formula  symmetry  case  functional  remark  net spin moment [μB/atom]
Mg2GdCu  I4/mmm  -  HSE12s  -  0.00
Zr4CrN5  R-3m  uniaxial strain ε = +3.6% along [0001]  WC  -  0.22
FeNbGe2  Pmmn  parallel (FM) spin order  OFR2  -  0.68
Ti2Ag  Cmmm  -  vdW-DF-cx  -  0.17
MnCuZn6  P4/mmm  +2% biaxial strain in the (001) plane  OFR2  -  0.39
VMnPd6  P4/mmm  -  DFT-PBEsol  -  0.59
BaSrFe4O8  P-31m  -  DFT (LDA)  not the ground state  1.38
Mo2TiVSe8  Pmm2  -  DFT-r2SCAN  -  0.07
CaFe2Si2  I4/mmm  uniaxial strain ε = -1% along [001]  DFT-r2SCAN  -  0.81
Sc3CoPt2  P4/mmm  -1.5% biaxial strain in the (001) plane  DFT (LDA)  doubtful  0.02
FeRhPdMn  I-4m2  -  LDA (VWN)  -  0.02
manganese(II) oxide (MnO)  Cm  at 4 GPa  DFT-PBEsol  -  0.00